## tetragonal potassium indium bromide (K3InBr4) (space group I4/mmm)
PET-OMAD-S (machine-learned potential) results
G_VRH: 7.38 GPa
Hill Young's modulus E_H: 19.25 GPa
stiffness matrix element C11: 38.64 GPa
stiffness matrix element C12: 5.56 GPa
stiffness matrix element C13: 5.48 GPa
stiffness matrix element C33: 37.80 GPa